When InGaS2 (P6_3mc, No. 186) is calculated with PBE+D3(BJ), the orientationally averaged effective hole mass (harmonic average) is 0.312 m₀, the G_Hill is 18.35 GPa, the modulus of elasticity (Hill average) is 46.05 GPa, the elastic modulus C11 is 87.63 GPa and the elastic modulus C12 is 25.83 GPa.
When InAl7P5As3 (Cm) is calculated with DFT-PBE, the orientationally averaged effective hole mass (harmonic average) is 0.302 m₀.
When RbLiMgF4 (P4/mmm) is calculated with WC (remark: doubtful), the orientationally averaged effective hole mass (harmonic average) is 4.137 m₀.
When LaTa3O9 (C2/m, No. 12) (ε_[010] = +1%, uniaxial) is calculated with DFT-r2SCAN (remark: doubtful), the orientationally averaged effective hole mass (harmonic average) is 1.640 m₀.
We ran DFT-PBE on KLaSn2O6 (P4/mmm, No. 123) (remark: doubtful) and found that its orientationally averaged effective hole mass (harmonic average) is 2.436 m₀.
When LuInN2 (P3m1, No. 156) is calculated with DFT (LDA) (remark: doubtful), the orientationally averaged effective hole mass (harmonic average) is 2.181 m₀.
When Ge2SSe (P21/c) is calculated with DFT (LDA), the orientationally averaged effective hole mass (harmonic average) is 0.368 m₀, the highest Γ-point phonon frequency of the simulation cell is 286.7 1/cm and the configurational energy (Pm ordering taken as zero) is -0.822 meV per atom.
We ran PW91 on Cu2PbO2 (C2/c, No. 15) (shear strain of +1.12% between the [001] and [010] directions) (remark: doubtful) and found that its orientationally averaged effective hole mass (harmonic average) is 1.504 m₀.